Computed values

F_O-doped Zn2SnO4 (P4122) at 3.12% site fraction, 1.5×10²¹ F/cm³, periodic array of neutral dopants, site beside 3 Zn and 1 Sn, at the undoped r2SCAN lattice, site symmetry 1, no SOC; LAK on r2SCAN geometries (remark: not checked against measurements; another form is close in energy, and other methods may prefer it); number of free electrons per dopant 1
heavily tantalum-doped β-Ga2O3 (C2/m) with dopants occupying 4.17% of the gallium sites (1.6×10²¹ atoms/cm³), charge-neutral periodic doping, site bonded to 6 oxygen atoms, cell fixed to the undoped r2SCAN lattice, dopant site symmetry m, no spin-orbit interaction; HSE06 on r2SCAN geometries (remark: not checked against measurements; one dopant per cell can't show mixed charge states); number of free electrons per dopant 1
cubic SrTiO3 (Pm-3m) with Y/(Y+Sr) = 6.25% (1.0×10²¹ cm⁻³), neutral dopants in a periodic supercell, undoped r2SCAN lattice parameters, without SOC; TASK on r2SCAN geometries (remark: not checked against measurements; forms that distort the whole host were lower); number of free electrons per dopant 1
orthorhombic Pmc2₁ MgZnO2 with Cl at 1.3×10²¹ cm⁻³ on 3.12% of O sites, ordered alloy, periodic array of neutral dopants, site beside 2 Mg and 2 Zn, at the undoped r2SCAN lattice, site symmetry m, no spin-orbit coupling; r2SCAN (remark: not checked against measurements; another form is close in energy, and other methods may prefer it); number of free electrons per dopant 1
orthorhombic Pmc2₁ MgZnO2 with Nb at 2.6×10²¹ cm⁻³ on 12.5% of Mg sites, ordered alloy phase, periodic dopants in the neutral charge state, undoped r2SCAN lattice vectors, spin-orbit effects omitted; TASK on r2SCAN geometries (remark: not checked against measurements; one dopant per cell can't show mixed charge states); number of free electrons per dopant 1
InP (F-43m) with Hf replacing 3.12% of the In atoms (6.1×10²⁰ cm⁻³), neutral dopants in a periodic supercell, lattice constants fixed at the undoped r2SCAN+rVV10 values, without SOC; LAK on r2SCAN geometries (remark: not checked against measurements; one dopant per cell can't show mixed charge states; dopant states pin the Fermi level, so the carrier count is an estimate); number of free electrons per dopant 0.03
InSb (F-43m) with Sn replacing 3.12% of the In atoms (4.5×10²⁰ cm⁻³), neutral dopants in a periodic supercell, lattice constants fixed at the undoped r2SCAN+rVV10 values, without SOC; r2SCAN (remark: not checked against measurements); number of free electrons per dopant 1
orthorhombic Pmc2₁ MgZnO2 with Ga at 2.6×10²¹ cm⁻³ on 12.5% of Zn sites, ordered alloy phase, periodic dopants in the neutral charge state, undoped r2SCAN lattice vectors, spin-orbit effects omitted; HSE06 on r2SCAN geometries (remark: not checked against measurements); number of free electrons per dopant 1; computed band gap of the undoped host 3.845 eV
AlAs (F-43m) with Si replacing 3.12% of the Al atoms (6.8×10²⁰ cm⁻³), neutral dopants in a periodic supercell, undoped r2SCAN lattice parameters, without SOC; TASK on r2SCAN geometries (remark: not checked against measurements); number of free electrons per dopant 1
InAs (F-43m) with Zr replacing 3.12% of the In atoms (5.6×10²⁰ cm⁻³), periodic array of neutral dopants, at the undoped r2SCAN+rVV10 lattice, site symmetry 222, no spin-orbit coupling; TASK on r2SCAN geometries (remark: not checked against measurements; another form is close in energy, and other methods may prefer it; one dopant per cell can't show mixed charge states; dopant states pin the Fermi level, so the carrier count is an estimate); number of free electrons per dopant 0.05
ZnO (P63mc) with Bi on 6.25% of the Zn sites (2.6×10²¹ cm⁻³), periodic array of neutral dopants, at the undoped r2SCAN lattice, no spin-orbit coupling; r2SCAN (remark: not checked against measurements; one dopant per cell can't show mixed charge states); number of free electrons per dopant 1
ZnSe (F-43m) with Al replacing 1.56% of the Zn atoms (3.4×10²⁰ cm⁻³), neutral dopants in a periodic supercell, undoped r2SCAN lattice parameters, without SOC; LAK on r2SCAN geometries (remark: not checked against measurements); number of free electrons per dopant 1
MgZnO2 (Pmc21) with Nb on 3.12% of the Mg sites (6.6×10²⁰ cm⁻³), ordered alloy, periodic array of neutral dopants, at the undoped r2SCAN lattice, no spin-orbit coupling; LAK on r2SCAN geometries (remark: not checked against measurements; one dopant per cell can't show mixed charge states); number of free electrons per dopant 1
Bi-doped Si3Ge (P-4m2, 1.04% of Si sites substituted, 3.8×10²⁰ cm⁻³), ordered alloy, neutral dopant supercell, mm2 site bonded to 2 Si and 2 Ge, cell not relaxed after doping (undoped r2SCAN lattice), no spin-orbit; HSE06 on r2SCAN geometries (remark: not checked against measurements; another form is close in energy, and other methods may prefer it); number of free electrons per dopant 1
α-phase Ga2O3 (space group R-3c) with 6.25% of the Ga atoms replaced by Nb (2.6×10²¹ cm⁻³), neutral dopants in a periodic supercell, undoped r2SCAN lattice parameters, without SOC; r2SCAN (remark: not checked against measurements; one dopant per cell can't show mixed charge states; dopant states pin the Fermi level, so the carrier count is an estimate); number of free electrons per dopant 0.03
AlP (F-43m) with Sn on 6.25% of the Al sites (1.5×10²¹ cm⁻³), periodic array of neutral dopants, at the undoped r2SCAN lattice, no spin-orbit coupling; LAK on r2SCAN geometries (remark: not checked against measurements); number of free electrons per dopant 1
4H-SiC (space group P6₃mc) with 1.56% of the C atoms replaced by Bi (7.6×10²⁰ cm⁻³), periodic supercell, dopant charge state q = 0, h site next to 4 Si, undoped r2SCAN cell parameters, site point group 3m, SOC not included; r2SCAN (remark: not checked against measurements; another form is close in energy, and other methods may prefer it; one dopant per cell can't show mixed charge states); number of free electrons per dopant 1
cubic BN (F-43m) with S on 6.25% of the N sites (5.3×10²¹ cm⁻³), periodic array of neutral dopants, at the undoped r2SCAN lattice, no spin-orbit coupling; TASK on r2SCAN geometries (remark: not checked against measurements); number of free electrons per dopant 1
cubic BN (F-43m) with Ge on 3.12% of the B sites (2.7×10²¹ cm⁻³), periodic array of neutral dopants, at the undoped r2SCAN lattice, no spin-orbit coupling; r2SCAN (remark: not checked against measurements); number of free electrons per dopant 1
heavily Sb-doped diamond (Fd-3m, doping concentration 5.5 × 10²¹ cm⁻³, 3.12% of C lattice sites), neutral dopants in a periodic supercell, undoped r2SCAN lattice parameters, without SOC; LAK on r2SCAN geometries (remark: not checked against measurements); number of free electrons per dopant 1
Ti_Zn-doped Zn2SnO4 (P4122) at 12.5% site fraction, 3.1×10²¹ Ti/cm³, ordered array of neutral impurities, 6 nearest-neighbor O, pure host's r2SCAN lattice, spin-orbit coupling neglected; HSE06 on r2SCAN geometries (remark: not checked against measurements; one dopant per cell can't show mixed charge states); number of free electrons per dopant 1
cubic ZnS:Al (F-43m) with Al_Zn on 3.12% of Zn sites, 8.0×10²⁰ cm⁻³, neutral dopants in a periodic supercell, undoped r2SCAN lattice parameters, without SOC; r2SCAN (remark: not checked against measurements); number of free electrons per dopant 1
Zn2SnO4 (P4122) with Ce at 3.12% of the Zn positions and a dopant density of 7.7×10^20 cm^-3, ordered array of neutral impurities, 4 nearest-neighbor O, pure host's r2SCAN lattice, spin-orbit coupling neglected; TASK on r2SCAN geometries (remark: not checked against measurements; the relaxation didn't fully converge; one dopant per cell can't show mixed charge states); number of free electrons per dopant 1
R3m InGaZnO4 with 25% of the Zn atoms replaced by Sb (3.1×10²¹ cm⁻³), crystal whose Ga and Zn sit in distinct layers, charge-neutral dopants in a periodic supercell, lattice of the undoped host from r2SCAN, local symmetry 1, spin-orbit omitted; r2SCAN (remark: not checked against measurements; the host is distorted throughout the cell; another form is close in energy, and other methods may prefer it; one dopant per cell can't show mixed charge states); number of free electrons per dopant 1